compound  system  method  remark  result
a-InGaZnO (In:Ga:Zn = 3:1:2)  O atom (bonded to 3 In and 1 Zn; 3.76 Å from the defect) at interstitial H (charge -1; as H on metal; nearest metals Zn at 1.6 Å, Zn at 1.7 Å, Ga at 3.1 Å, In at 3.3 Å and In at 3.3 Å)  DFT (r2SCAN)  not checked against measurements; a learned potential made the glass; usually not the lowest form at this charge; without the cell's charged background, about 0.2 eV higher per unit of positive charge; with the core hole its sign may differ  initial-state O 1s binding-energy shift (relative to its element's mean in the defect-free film) 0.30 eV; initial-state O 1s binding-energy shift (relative to the same atom without the defect) 0.08 eV
a-InGaZnO (In:Ga:Zn = 3:1:1)  O atom (bonded to 2 In, 1 Ga and 1 Zn; 2.89 Å from the defect) at interstitial H (charge -1; as H on metal; nearest metals Zn at 1.7 Å, In at 1.9 Å, In at 3.0 Å, In at 3.3 Å and Ga at 3.4 Å)  DFT (r2SCAN)  not checked against measurements; a learned potential made the glass; usually not the lowest form at this charge; without the cell's charged background, about 0.2 eV higher per unit of positive charge; with the core hole its sign may differ  initial-state O 1s binding-energy shift (relative to its element's mean in the defect-free film) 0.44 eV; initial-state O 1s binding-energy shift (relative to the same atom without the defect) 0.01 eV
a-In2O3  O atom (bonded to 4 In; 3.29 Å from the defect) at an O vacancy holding two H (charge +2; as one H on metal and a hydroxyl; the missing O was bonded to 4 In; nearest metals In at 2.1 Å, In at 2.5 Å, In at 2.8 Å, In at 2.9 Å and In at 3.5 Å)  DFT (r2SCAN)  not checked against measurements; a learned potential made the glass; without the cell's charged background, about 0.2 eV higher per unit of positive charge; with the core hole its sign may differ  initial-state O 1s binding-energy shift (relative to its element's mean in the defect-free film) 0.21 eV; initial-state O 1s binding-energy shift (relative to the same atom without the defect) 0.11 eV
amorphous InZnO_x (In/Zn = 1/2)  O atom (bonded to 1 In and 3 Zn; 3.92 Å from the defect) at interstitial H (charge +1; as a hydroxyl; nearest metals Zn at 2.5 Å, Zn at 2.5 Å, In at 2.7 Å, In at 2.9 Å and Zn at 3.1 Å)  DFT (r2SCAN)  not checked against measurements; a learned potential made the glass; includes a lasting rearrangement of the glass; without the cell's charged background, about 0.2 eV higher per unit of positive charge; with the core hole its sign may differ  initial-state O 1s binding-energy shift (relative to its element's mean in the defect-free film) 0.20 eV; initial-state O 1s binding-energy shift (relative to the same atom without the defect) 0.13 eV
a-InGaZnO (In:Ga:Zn = 4:2:3)  O atom (bonded to 1 In and 2 Ga; 3.76 Å from the defect) at interstitial H (charge -1; as H on metal; nearest metals Zn at 1.8 Å, In at 1.9 Å, Zn at 3.0 Å, Zn at 3.1 Å and In at 3.2 Å)  DFT (r2SCAN)  not checked against measurements; a learned potential made the glass; usually not the lowest form at this charge; without the cell's charged background, about 0.2 eV higher per unit of positive charge; with the core hole its sign may differ  initial-state O 1s binding-energy shift (relative to its element's mean in the defect-free film) -0.14 eV; initial-state O 1s binding-energy shift (relative to the same atom without the defect) 0.02 eV
a-Ga2O3  O atom (bonded to 4 Ga; to 3 Ga without the defect; 3.86 Å from the defect) at an O vacancy (charge +2; the missing O was bonded to 3 Ga; nearest metals Ga at 1.7 Å, Ga at 2.0 Å, Ga at 2.0 Å, Ga at 3.0 Å and Ga at 3.5 Å)  DFT (r2SCAN)  not checked against measurements; a learned potential made the glass; includes a lasting rearrangement of the glass; without the cell's charged background, about 0.2 eV higher per unit of positive charge; with the core hole its sign may differ  initial-state O 1s binding-energy shift (relative to its element's mean in the defect-free film) 0.03 eV; initial-state O 1s binding-energy shift (relative to the same atom without the defect) 0.20 eV
amorphous In-Ga-Zn oxide (In:Ga:Zn = 2:1:1)  O atom (bonded to 3 In; 3.16 Å from the defect) at an O vacancy holding one H (charge -1; as H on metal; the missing O was bonded to 3 In and 1 Zn; nearest metals Zn at 1.9 Å, In at 2.2 Å, In at 2.2 Å, In at 2.8 Å and Zn at 3.5 Å)  DFT (r2SCAN)  not checked against measurements; a learned potential made the glass; it may ionize in a larger cell; metals trap two of the electrons, and in HSE06 such forms are almost never as stable as charge +1; without the cell's charged background, about 0.2 eV higher per unit of positive charge; with the core hole its sign may differ  initial-state O 1s binding-energy shift (relative to its element's mean in the defect-free film) -0.31 eV; initial-state O 1s binding-energy shift (relative to the same atom without the defect) 0.12 eV
amorphous GaZnO_x (Ga/Zn = 5/1)  O atom (bonded to 2 Ga and 1 Zn; 2.84 Å from the defect) at an O vacancy (charge 0; the missing O was bonded to 3 Ga; nearest metals Ga at 1.6 Å, Ga at 1.6 Å, Ga at 2.3 Å, Ga at 3.3 Å and Ga at 3.7 Å)  DFT (r2SCAN)  not checked against measurements; a learned potential made the glass; with the core hole its sign may differ  initial-state O 1s binding-energy shift (relative to its element's mean in the defect-free film) -0.29 eV; initial-state O 1s binding-energy shift (relative to the same atom without the defect) 0.11 eV
amorphous InGaZnO4 (cooled at 270 K/ps)  O atom (bonded to 1 In, 1 Ga and 2 Zn; 3.09 Å from the defect) at an O vacancy (charge +2; the missing O was bonded to 2 In and 1 Zn; nearest metals Zn at 2.0 Å, In at 2.5 Å, In at 2.6 Å, Zn at 2.8 Å and Zn at 3.0 Å)  DFT (r2SCAN)  not checked against measurements; a learned potential made the glass; includes a lasting rearrangement of the glass; without the cell's charged background, about 0.2 eV higher per unit of positive charge; with the core hole its sign may differ  initial-state O 1s binding-energy shift (relative to its element's mean in the defect-free film) 0.29 eV; initial-state O 1s binding-energy shift (relative to the same atom without the defect) 0.13 eV
a-InGaZnO (In:Ga:Zn = 1:3:6)  O atom (bonded to 4 Zn; 3.35 Å from the defect) at an O vacancy holding one H (charge +1; as H on metal; the missing O was bonded to 1 Ga and 3 Zn; nearest metals Zn at 1.8 Å, Zn at 1.9 Å, Zn at 2.3 Å, Ga at 2.8 Å and Zn at 3.3 Å)  DFT (r2SCAN)  not checked against measurements; a learned potential made the glass; without the cell's charged background, about 0.2 eV higher per unit of positive charge; with the core hole its sign may differ  initial-state O 1s binding-energy shift (relative to its element's mean in the defect-free film) 0.35 eV; initial-state O 1s binding-energy shift (relative to the same atom without the defect) 0.18 eV
a-InGaZnO (In:Ga:Zn = 2:2:1)  O atom (bonded to 2 In, 1 Ga and 1 Zn; 3.61 Å from the defect) at interstitial H (charge -1; as a hydroxyl; nearest metals Zn at 2.3 Å, Zn at 2.4 Å, Ga at 2.7 Å, Zn at 2.7 Å and Ga at 2.7 Å)  DFT (r2SCAN)  not checked against measurements; a learned potential made the glass; the structure isn't a minimum in HSE06; metals trap two of the electrons, and in HSE06 such forms are almost never as stable as charge +1; without the cell's charged background, about 0.2 eV higher per unit of positive charge; with the core hole its sign may differ  initial-state O 1s binding-energy shift (relative to its element's mean in the defect-free film) 0.17 eV; initial-state O 1s binding-energy shift (relative to the same atom without the defect) 0.28 eV
amorphous In-Ga-Zn oxide (In:Ga:Zn = 10:1:1)  O atom (bonded to 4 In; 2.74 Å from the defect) (the higher in shift of 2 such) at an O vacancy holding one H (charge +1; as H on metal; the missing O was bonded to 4 In; nearest metals In at 2.2 Å, In at 2.2 Å, In at 2.3 Å, In at 2.3 Å and In at 3.4 Å)  DFT (r2SCAN)  not checked against measurements; a learned potential made the glass; without the cell's charged background, about 0.2 eV higher per unit of positive charge; with the core hole its sign may differ  initial-state O 1s binding-energy shift (relative to its element's mean in the defect-free film) 0.37 eV; initial-state O 1s binding-energy shift (relative to the same atom without the defect) 0.09 eV
amorphous InGaO_x (In/Ga = 2/1)  O atom (bonded to 3 Ga; 3.21 Å from the defect) at interstitial H (charge -1; as a hydroxyl; nearest metals Ga at 2.4 Å, In at 2.6 Å, In at 2.6 Å, Ga at 2.8 Å and In at 2.9 Å)  DFT (r2SCAN)  not checked against measurements; a learned potential made the glass; metals trap two of the electrons, and in HSE06 such forms are almost never as stable as charge +1; without the cell's charged background, about 0.2 eV higher per unit of positive charge; with the core hole its sign may differ  initial-state O 1s binding-energy shift (relative to its element's mean in the defect-free film) 0.62 eV; initial-state O 1s binding-energy shift (relative to the same atom without the defect) -0.04 eV
a-InGaZnO (In:Ga:Zn = 5:1:3)  O atom (bonded to 2 In and 1 Ga; 2.54 Å from the defect) at interstitial H (charge -1; as H on metal; nearest metals Zn at 1.7 Å, Zn at 1.8 Å, Zn at 1.9 Å, In at 3.3 Å and In at 3.3 Å)  DFT (r2SCAN)  not checked against measurements; a learned potential made the glass; usually not the lowest form at this charge; without the cell's charged background, about 0.2 eV higher per unit of positive charge; with the core hole its sign may differ  initial-state O 1s binding-energy shift (relative to its element's mean in the defect-free film) -0.48 eV; initial-state O 1s binding-energy shift (relative to the same atom without the defect) -0.24 eV
a-InGaZnO (In:Ga:Zn = 5:1:6)  O atom (bonded to 2 In and 2 Zn; to 2 In and 1 Zn without the defect; 3.50 Å from the defect) at an O vacancy holding one H (charge +1; as H on metal; the missing O was bonded to 2 In and 2 Zn; nearest metals Zn at 2.0 Å, In at 2.2 Å, Zn at 2.2 Å, In at 2.3 Å and Ga at 3.7 Å)  DFT (r2SCAN)  not checked against measurements; a learned potential made the glass; without the cell's charged background, about 0.2 eV higher per unit of positive charge; with the core hole its sign may differ  initial-state O 1s binding-energy shift (relative to its element's mean in the defect-free film) -0.11 eV; initial-state O 1s binding-energy shift (relative to the same atom without the defect) 0.15 eV
amorphous In-Ga-Zn oxide (In:Ga:Zn = 1:1:4)  O atom (bonded to 2 Ga and 1 Zn; 3.65 Å from the defect) at interstitial H (charge -1; as H on metal; nearest metals Ga at 1.5 Å, In at 2.3 Å, Zn at 2.5 Å, Zn at 2.5 Å and Zn at 3.1 Å)  DFT (r2SCAN)  not checked against measurements; a learned potential made the glass; usually not the lowest form at this charge; includes a lasting rearrangement of the glass; without the cell's charged background, about 0.2 eV higher per unit of positive charge; with the core hole its sign may differ  initial-state O 1s binding-energy shift (relative to its element's mean in the defect-free film) 0.34 eV; initial-state O 1s binding-energy shift (relative to the same atom without the defect) -0.08 eV
amorphous In-Ga-Zn oxide (In:Ga:Zn = 1:3:2)  O atom (neighbours Ga at 1.82 Å (which has 4 O), Ga at 1.91 Å (6 O), Zn at 2.00 Å (5 O)), defect-free, quenched sample 1  DFT (r2SCAN)  not checked against measurements; a learned potential made the glass  initial-state O 1s binding-energy shift (relative to its element's mean in the defect-free film) -0.28 eV
amorphous InGaO_x (In/Ga = 1/1)  O atom (bonded to 3 In and 1 Ga; 3.89 Å from the defect) at interstitial H (charge +1; as a hydroxyl; nearest metals In at 2.6 Å, In at 2.7 Å, In at 2.7 Å, In at 3.0 Å and Ga at 3.0 Å)  DFT (r2SCAN)  not checked against measurements; a learned potential made the glass; includes a lasting rearrangement of the glass; without the cell's charged background, about 0.2 eV higher per unit of positive charge; with the core hole its sign may differ  initial-state O 1s binding-energy shift (relative to its element's mean in the defect-free film) 0.19 eV; initial-state O 1s binding-energy shift (relative to the same atom without the defect) 0.15 eV
a-InGaZnO (In:Ga:Zn = 1:4:1)  O atom (bonded to 2 In, 1 Ga and 1 Zn; 3.58 Å from the defect) at an O vacancy holding one H (charge -1; as H on metal; the missing O was bonded to 1 In and 2 Ga; nearest metals Ga at 1.4 Å, In at 1.9 Å, Ga at 2.1 Å, In at 3.4 Å and Ga at 3.5 Å)  DFT (r2SCAN)  not checked against measurements; a learned potential made the glass; metals trap two of the electrons, and in HSE06 such forms are almost never as stable as charge +1; without the cell's charged background, about 0.2 eV higher per unit of positive charge; with the core hole its sign may differ  initial-state O 1s binding-energy shift (relative to its element's mean in the defect-free film) -0.09 eV; initial-state O 1s binding-energy shift (relative to the same atom without the defect) -0.32 eV
amorphous GaZnO_x (Ga/Zn = 1/5)  O atom (bonded to 2 Ga and 2 Zn; 3.99 Å from the defect) at interstitial H (charge -1; as a hydroxyl; nearest metals Ga at 2.4 Å, Zn at 2.5 Å, Zn at 2.5 Å, Zn at 2.6 Å and Zn at 3.0 Å)  DFT (r2SCAN)  not checked against measurements; a learned potential made the glass; it may ionize in a larger cell; metals trap two of the electrons, and in HSE06 such forms are almost never as stable as charge +1; includes a lasting rearrangement of the glass; without the cell's charged background, about 0.2 eV higher per unit of positive charge; with the core hole its sign may differ  initial-state O 1s binding-energy shift (relative to its element's mean in the defect-free film) 0.48 eV; initial-state O 1s binding-energy shift (relative to the same atom without the defect) -0.24 eV
amorphous InZnO_x (In/Zn = 5/1)  O atom (bonded to 4 In; 3.99 Å from the defect) at an O vacancy (charge 0; the missing O was bonded to 4 In; nearest metals In at 2.0 Å, In at 2.1 Å, In at 2.3 Å, In at 2.4 Å and In at 3.5 Å)  DFT (r2SCAN)  not checked against measurements; a learned potential made the glass; it may ionize in a larger cell; with the core hole its sign may differ  initial-state O 1s binding-energy shift (relative to its element's mean in the defect-free film) 0.43 eV; initial-state O 1s binding-energy shift (relative to the same atom without the defect) -0.08 eV
amorphous In-Ga-Zn oxide (In:Ga:Zn = 1:2:1)  O atom (bonded to 1 In, 1 Ga and 2 Zn; 3.14 Å from the defect) at interstitial H (charge -1; as H on metal; nearest metals Zn at 1.7 Å, Ga at 1.9 Å, Zn at 2.6 Å, Ga at 2.9 Å and In at 3.0 Å)  DFT (r2SCAN)  not checked against measurements; a learned potential made the glass; usually not the lowest form at this charge; includes a lasting rearrangement of the glass; without the cell's charged background, about 0.2 eV higher per unit of positive charge; with the core hole its sign may differ  initial-state O 1s binding-energy shift (relative to its element's mean in the defect-free film) -0.69 eV; initial-state O 1s binding-energy shift (relative to the same atom without the defect) 0.18 eV
a-InGaZnO (In:Ga:Zn = 4:1:1)  O atom (bonded to 3 In and 1 Zn; 3.22 Å from the defect) at an O vacancy holding one H (charge +1; as H on metal; the missing O was bonded to 2 In, 1 Ga and 1 Zn; nearest metals In at 2.1 Å, Ga at 2.1 Å, In at 2.2 Å, Zn at 2.4 Å and Zn at 3.4 Å)  DFT (r2SCAN)  not checked against measurements; a learned potential made the glass; without the cell's charged background, about 0.2 eV higher per unit of positive charge; with the core hole its sign may differ  initial-state O 1s binding-energy shift (relative to its element's mean in the defect-free film) 0.30 eV; initial-state O 1s binding-energy shift (relative to the same atom without the defect) -0.13 eV
a-InGaZnO (In:Ga:Zn = 2:1:2)  O atom (bonded to 3 In; 2.93 Å from the defect) at an O vacancy holding one H (charge +1; as H on metal; the missing O was bonded to 3 In and 1 Ga; nearest metals Ga at 1.8 Å, In at 2.4 Å, In at 2.5 Å, In at 2.5 Å and Ga at 3.6 Å)  DFT (r2SCAN)  not checked against measurements; a learned potential made the glass; without the cell's charged background, about 0.2 eV higher per unit of positive charge; with the core hole its sign may differ  initial-state O 1s binding-energy shift (relative to its element's mean in the defect-free film) 0.07 eV; initial-state O 1s binding-energy shift (relative to the same atom without the defect) 0.23 eV